1. orthorhombic TiSCl (Pmmn), (0 0 1) facet: r2SCAN+rVV10 electron work function 5.55 eV
2. Th3OsTe2 (Pnma), (100) surface: r2SCAN electron work function 3.24 eV
3. monoclinic Ni4NaH8 (C2/m), (0 0 1) facet, nonmagnetic calculation: r2SCAN electron work function 1.52 eV
4. trigonal PtTe5 (P-3m1), (0001) facet: r2SCAN electron work function 5.14 eV
5. VFe3Si2 (C2/m), (001) surface: r2SCAN electron work function 3.84 eV
6. hexagonal CrSr3S5 (P6_3/mcm), (10-10) facet: r2SCAN electron work function 2.30 eV
7. rhombohedral HgGe2Sb2 (R-3m), (10-11) facet: r2SCAN+rVV10 electron work function 4.57 eV
8. orthorhombic ZrIr2Si (Pnma), (0 0 1) facet: r2SCAN electron work function 4.35 eV
9. tetragonal ScGeO (P4/nmm), (1 0 1) facet: r2SCAN electron work function 4.30 eV
10. monoclinic Cu2Te3 (C2/m), (2 0 -1) facet: r2SCAN electron work function 4.81 eV
11. arsenopyrite-type RuSbTe, (0 0 1) facet: r2SCAN+rVV10 electron work function 4.94 eV
12. Zr5Sb3O (P63/mcm), (0001) surface: PBEsol electron work function 3.31 eV
13. orthorhombic Al9Co3Y2 (Cmcm), (3 1 0) facet, nonmagnetic calculation: r2SCAN electron work function 3.42 eV
14. YAu2Zn3 (P6/mmm), (0001) surface: r2SCAN electron work function 3.62 eV
15. tetragonal Al5Ni2Nb (I4/mmm), (1 1 4) facet, nonmagnetic calculation: r2SCAN+rVV10 electron work function 4.67 eV
16. Ta8Ir (I4/mmm), (411) surface: r2SCAN+rVV10 electron work function 4.43 eV
17. Ni6GaAs (P4/mmm), (113) surface: r2SCAN electron work function 4.67 eV
18. tetragonal Zr3P (P4_2/n), (0 0 1) facet: r2SCAN electron work function 3.75 eV
19. In4PbBi3 (I4/mcm), (310) surface: r2SCAN electron work function 4.15 eV
20. tetragonal Rh2SrP2 (I4/mmm), (1 1 6) facet: PBEsol electron work function 3.50 eV
21. AuBe5-type Cu5Zr, (1 0 0) facet: r2SCAN electron work function 4.62 eV
22. cubic Ir3ScB (Pm-3m), (1 1 0) facet: r2SCAN electron work function 4.65 eV
23. Sc2Ni4Ga3 (Cmce), (110) surface, no spin: r2SCAN electron work function 4.14 eV
24. hexagonal IrMn3 (P6_3/mmc), (0001) facet: r2SCAN electron work function 4.56 eV
25. tetragonal In2Au4Na (I4/mmm), (1 1 2) facet: r2SCAN electron work function 4.15 eV
26. rhombohedral Au6Rb12O (R-3), (01-12) facet: r2SCAN+rVV10 electron work function 2.14 eV
27. La2Ni4AlSi3 (P-4m2), (112) surface, no spin: r2SCAN electron work function 3.51 eV
28. tetragonal GaTa2 (I4/mcm), (2 1 1) facet: r2SCAN electron work function 4.46 eV
29. Ti2C (Fd-3m), (111) surface: r2SCAN electron work function 4.59 eV
30. hexagonal Sn3Hf5 (P6_3/mcm), (11-22) facet: r2SCAN electron work function 3.95 eV
31. tetragonal PbCo2Zr2 (P4/mbm), (1 1 1) facet: r2SCAN electron work function 3.83 eV
32. orthorhombic Ir5MgSc6 (Immm), (1 0 1) facet: r2SCAN electron work function 3.45 eV